{"compound": "NbVO5", "space_group": "P4/nmm, tetragonal", "method": "r2SCAN", "calculated Eg [eV]": 2.07}
{"compound": "Cu2FeAlO4", "space_group": "P-3m1, trigonal", "method": "PBEsol", "calculated Eg [eV]": 0.00}
{"compound": "InGaBi2", "space_group": "Pmm2, orthorhombic", "method": "HSE06", "density of states within about 0.2 eV of the Fermi energy [states/eV per atom]": 0.346, "⟨vF⟩ [10⁵ m/s]": 12.83}
{"compound": "HfFeSb", "space_group": "P63mc, hexagonal", "method": "TM", "magnetic moment [μB per atom]": 0.32}
{"compound": "Hf2Co2Ag", "space_group": "P4/mbm, tetragonal", "method": "PBEsol", "remark": "without LO-TO splitting", "highest Γ-point phonon frequency [cm-1]": 245}
{"compound": "MgLa3Ru", "space_group": "Pm-3m, cubic", "method": "r2SCAN-L", "mean atomic volume [Å^3/atom]": 34.2}
{"compound": "Pb2CdSnS4", "space_group": "P4mm, tetragonal", "system": "+0.5% biaxial strain parallel to (001)", "method": "r2SCAN", "mean atomic volume [Å^3/atom]": 25.1}
{"compound": "Cu4CoSn2S7", "space_group": "C2, monoclinic", "method": "r2SCAN", "remark": "not the ground state", "E_f [eV atom⁻¹]": -0.47}
{"compound": "ThCr2Si2-type BaCu2S2", "system": "+0.75% [110] uniaxial strain", "method": "PBE0", "calculated Eg [eV]": 1.62, "expt.": "unstrained BaCu2S2 (α, Pnma): band gap = 2.3 eV"}
{"compound": "BaMoV2O8", "space_group": "P-3m1, trigonal", "method": "PBEsol", "E_f [eV atom⁻¹]": -2.51}
{"compound": "WInCl6", "space_group": "F-43m, cubic", "method": "LDA", "density of states within about 0.2 eV of the Fermi energy [states/eV per atom]": 0.776}
{"compound": "CdPbAs2", "space_group": "Ama2, orthorhombic", "method": "HSE06", "calculated Eg [eV]": 0.00}
{"compound": "CrP2Se6", "space_group": "R3, rhombohedral", "method": "rev-vdW-DF2", "remark": "doubtful: the average over energy may be far from the value at the Fermi level itself, and can even change the other way", "spin polarisation near the Fermi level [%]": 90.56}
{"compound": "HfPt2S2Se4", "space_group": "P3m1, trigonal", "system": "-0.8% biaxial strain parallel to (0001)", "method": "HSE06+D3", "calculated Eg [eV]": 0.82}
{"compound": "Cr5Al2CN2", "space_group": "R-3m, rhombohedral", "system": "NSP calculation", "method": "LDA", "remark": "doubtful: it includes the strain energy of another functional's geometry", "energy difference ΔE relative to the ferromagnetically initialised solution [meV per Cr atom]": 2.73}
{"compound": "Nb5Te2", "space_group": "I4/mmm", "system": "+2% biaxial strain in the (001) plane", "method": "r2SCAN+D3(BJ)", "cell length a [angstrom]": 3.509, "unit-cell edge length c [angstrom]": 24.30, "volumetric mass density [g/cc]": 7.992, "mean NN distance [angstrom]": 2.894, "d_min(Te–first shell) [angstrom]": 2.874, "maximum distance from Te to its first-shell neighbors [angstrom]": 3.509}
{"compound": "Ba2Cu2Cd2O5", "space_group": "C2/m", "method": "PBEsol", "calculated direct gap Eg,dir [eV]": 0.592}
{"compound": "NbS2H", "space_group": "R3m", "method": "rVV10", "incompressibility [GPa]": 58}
{"compound": "IrTl2PO8", "space_group": "Cmmm, orthorhombic", "method": "SCAN+rVV10", "mean atomic volume [Å^3/atom]": 11.6}
{"compound": "C4H4As8", "space_group": "P21/c, monoclinic", "method": "HSE06+D3(BJ)", "calculated Eg [eV]": 0.76}
{"compound": "Ga2Al2PAs3", "space_group": "P3m1, trigonal", "system": "-1% [0001] uniaxial strain", "method": "PBEsol+D3(BJ)", "remark": "doubtful", "conduction-band effective mass [m_e]": 0.15}
{"compound": "Sc2NiGa", "space_group": "P4/mmm, tetragonal", "method": "PBEsol", "min. optical phonon freq. at Γ (imag. as negative) [cm-1]": 104.9}
{"compound": "Li2Ti3VO8", "space_group": "P4332, cubic", "method": "PBEsol", "remark": "not the ground state", "mean atomic volume [Å^3/atom]": 10.2}
{"compound": "V2CTe", "space_group": "P63/mmc", "method": "PBEsol", "mean atomic volume [Å^3/atom]": 13.4}